Computed values

According to PBEsol ΔSCF on HSE06 geometries, an O atom (bonded to 2 Si at 1.62 to 1.64 Å with an angle of 131°; 0.2 Å from the defect's centre; 3.2 Å into the amorphous Si4O5N2 from the interface) at an N vacancy (charge -1; 3.0 Å into the amorphous Si4O5N2 from the interface) in a stack of Si<sub>4</sub>O<sub>5</sub>N<sub>2</sub>/Si(001) stack (remark: atoms' shifts narrowly missed their lab check; one small model of the interface; atoms move off their sites) has an O 1s core-level shift with respect to the mean binding energy in the interior of a-Si<sub>4</sub>O<sub>5</sub>N<sub>2</sub> without the defect of -0.83 eV, an initial-state O 1s CLS vs. the mean line of the defect-free a-Si<sub>4</sub>O<sub>5</sub>N<sub>2</sub> interior of -0.55 eV and a core-hole relaxation contribution to the O 1s chemical shift vs. the defect-free a-Si<sub>4</sub>O<sub>5</sub>N<sub>2</sub> interior average of -0.28 eV.

According to LAK ΔSCF on r²SCAN geometries, an O atom (neighbours Ga at 1.88 Å (which has 5 O), Ga at 1.92 Å (5 O), Ga at 1.96 Å (5 O)) in amorphous Ga<sub>2</sub>O<sub>3</sub> (a-Ga<sub>2</sub>O<sub>3</sub>) (defect-free, quenched sample 4) (remark: not checked against measurements; a learned potential made the glass) has an O 1s XPS binding energy shift vs. the mean over O atoms in the defect-free film of -0.44 eV.

At the HSE06 ΔSCF on r²SCAN geometries level, an O atom (neighbours In at 2.11 Å (which has 5 O), In at 2.24 Å (6 O), In at 2.25 Å (5 O), In at 2.26 Å (5 O); 3.46 Å from the defect) at interstitial H (charge -1; as H on metal; nearest metals In at 1.9 Å, In at 2.0 Å, In at 2.2 Å, Zn at 2.9 Å and In at 3.5 Å) in amorphous In-Ga-Zn-O (In:Ga:Zn = 5:1:6) (remark: not checked against measurements; a learned potential made the glass; usually not the lowest form at this charge; includes a lasting rearrangement of the glass; without the cell's charged background, about 0.2 eV higher per unit of positive charge) shows an O 1s XPS binding energy shift vs. the mean over O atoms in the defect-free film of 0.14 eV.

According to LAK ΔSCF on r²SCAN geometries, an O atom (bonded to 2 Al at 1.78 to 1.80 Å and 1 Ti at 2.03 Å; 3.0 Å from the defect's centre; 2.1 Å into the amorphous Al2O3 from the electrode's outer plane) at an N vacancy (in the electrode's outer plane) in a stack of TiN(001)/a-Al<sub>2</sub>O<sub>3</sub>/TiN(001) (+5.2 O/nm²) (remark: atoms' shifts narrowly missed their lab check; one small model of the interface; the stack has a lower, rebuilt form; includes a wider rearrangement of the stack; atoms move off their sites) has a ΔE<sub>B</sub>(O 1s) relative to the same atom in the defect-free system of 1.67 eV.